Task: estimate the DFT-r2SCAN result for a (0001)-oriented Lu2Al3C3N surface (#194) (remark: may be polar).
Answer: surface energy 2.0 J/m²

Q: What does r2SCAN+rVV10 give for a (10-10)-oriented Ca2PtInGaAs3 surface (#187)?
A: The surface energy is 1.0 J/m².

Task: estimate the DFT-r2SCAN result for a (150)-oriented KHg2AlTe4 surface (#20).
Answer: surface energy 0.2 J/m²

Q: What does DFT-r2SCAN give for a (210)-oriented HgCdTe2 surface (#198)?
A: The surface energy is 0.2 J/m².

Task: estimate the DFT-r2SCAN result for CaCdHf2O6 (#146).
Answer: heat of formation -3.2 eV atom⁻¹

Q: What does r2SCAN+rVV10 give for MgZn5As4 (Fddd) (no spin)?
A: The mass density is 5.25 g/cm^3 and the cohesive energy is 2.54 eV atom⁻¹.

Task: estimate the DFT-r2SCAN result for Mg5Sn3(CN2)2N6 (R-3m).
Answer: theoretical band gap 2.7 eV

Task: estimate the DFT (LDA) result for Al2B3 (R-3m).
Answer: heat of formation 0.0 eV atom⁻¹